Simulation summary

hybrid DFT (HSE06) run on PtAgNaF₆ [P312] (remark: doubtful: two programs disagree under PBEsol) finished: length of lattice vector c = 4.736 Å
DFT (r2SCAN) run on CuAuCa₂P₂ [P6̄m2], -0.5% equibiaxial strain in (101̄0) finished: length of lattice vector c = 7.880 Å, ρ = 5.698 g cm⁻³, mean nearest-neighbour distance = 2.618 Å, d_min(P–first shell) = 2.389 Å, longest P bond length in the first coordination shell = 2.403 Å, (101̄0) out-of-plane strain = 0.321 %
r2SCAN+rVV10 run on In₂GaSbTe₆ [Pm] (remark: doubtful: two programs disagree under rVV10) finished: length of lattice vector c = 10.42 Å
DFT (r2SCAN) run on ThSi2-type YSi₂, ε_[100] = -3%, uniaxial finished: length of lattice vector c = 14.78 Å, ρ = 4.211 g cm⁻³, mean nearest-neighbour distance = 2.574 Å, d_min(Si–first shell) = 2.345 Å, longest Si bond length in the first coordination shell = 2.416 Å, ⟨ε_⊥⟩ = 1.240 %; vs measured: unstrained YSi2 (alpha-ThSi2 type, I41/amd): a = 4.04, c = 13.42 Å; unstrained YSi2 (tetragonal, I41/amd): density 4.39 g/cm³ (theoretical density)
DFT (r2SCAN) run on FrBiF6 [R-3] finished: length of lattice vector c = 8.347 Å, ρ = 5.764 g cm⁻³, mean nearest-neighbour distance = 2.152 Å
DFT (r2SCAN) run on AlAg₂ [I4/mmm] (remark: doubtful) finished: length of lattice vector c = 9.073 Å
hybrid DFT (HSE06) run on Ba₂SeH₂ [I4/mmm], +1% equibiaxial strain in (100) finished: length of lattice vector c = 13.98 Å, ρ = 4.792 g cm⁻³, mean nearest-neighbour distance = 2.817 Å, d_min(Ba–first shell) = 2.643 Å, longest Ba bond length in the first coordination shell = 2.654 Å, (100) out-of-plane strain = -0.365 %
DFT (r2SCAN) run on Ag₄PdSr [P6̄m2], -1% equibiaxial strain in (101̄0) finished: length of lattice vector c = 4.523 Å, ρ = 8.402 g cm⁻³, mean nearest-neighbour distance = 2.850 Å, d_min(Sr–first shell) = 3.224 Å, longest Sr bond length in the first coordination shell = 3.622 Å, (101̄0) out-of-plane strain = 0.975 %
r2SCAN+D3(BJ) run on N [Immm], at 3 gigapascals (remark: doubtful: two programs disagree under rev-vdW-DF2) finished: length of lattice vector c = 4.370 Å
DFT (r2SCAN) run on ordered BaGa₀.₅Al₀.₅ [R3m], +4.5% equibiaxial strain in (0001) (remark: doubtful: two programs disagree under PBEsol) finished: length of lattice vector c = 27.61 Å, (0001) out-of-plane strain = -0.821 %
r2SCAN+D3(BJ) run on 2H-WS₂ [P6₃/mmc], ε_[112̄0] = +1.5%, uniaxial finished: length of lattice vector c = 12.37 Å, ρ = 7.569 g cm⁻³, mean nearest-neighbour distance = 2.401 Å, d_min(S–first shell) = 2.401 Å, longest S bond length in the first coordination shell = 2.413 Å, ⟨ε_⊥⟩ = -0.279 %; vs measured: unstrained WS2 (molybdenite, P63/mmc): density 7.7325 g/cm³ (299 K, X-ray diffraction); unstrained WS2 (tungstenite, P63/mmc): a = 3.154, c = 12.362 Å
DFT (r2SCAN) run on InCuAg [I4mm], -4.5% equibiaxial strain in (100) finished: length of lattice vector c = 8.977 Å, ρ = 9.467 g cm⁻³, mean nearest-neighbour distance = 2.757 Å, d_min(In–first shell) = 2.792 Å, longest In bond length in the first coordination shell = 3.575 Å, (100) out-of-plane strain = 9.114 %
DFT (r2SCAN) run on Au₂Ti [I4/mmm], ε_[100] = +1.6%, uniaxial finished: length of lattice vector c = 8.582 Å, ρ = 14.50 g cm⁻³, mean nearest-neighbour distance = 2.808 Å, d_min(Au–first shell) = 2.808 Å, longest Au bond length in the first coordination shell = 2.880 Å, ⟨ε_⊥⟩ = -0.811 %; vs measured: unstrained Au2Ti (C11b, I4/mmm): a = 3.419, c = 8.514 Å
DFT (r2SCAN) run on Ti3Si4C7 [R3m], -1% biaxial strain in the (10-10) plane finished: length of lattice vector c = 55.08 Å, ρ = 3.562 g cm⁻³, mean nearest-neighbour distance = 1.915 Å, d_min(Ti–first shell) = 1.967 Å, longest Ti bond length in the first coordination shell = 2.067 Å, (101̄0) out-of-plane strain = 0.548 %
DFT (r2SCAN) run on SnInNaF₆ [P312] (remark: doubtful: two programs disagree under PBEsol) finished: length of lattice vector c = 5.573 Å
DFT (r2SCAN) run on MoN [P6₃/mmc], -2.4% equibiaxial strain in (101̄0) finished: length of lattice vector c = 11.12 Å, ρ = 9.428 g cm⁻³, mean nearest-neighbour distance = 2.126 Å, d_min(Mo–first shell) = 2.109 Å, longest Mo bond length in the first coordination shell = 2.186 Å, (101̄0) out-of-plane strain = 1.787 %; vs measured: unstrained MoN (hexagonal): density 9.18 g/cm³ (theoretical (full) density)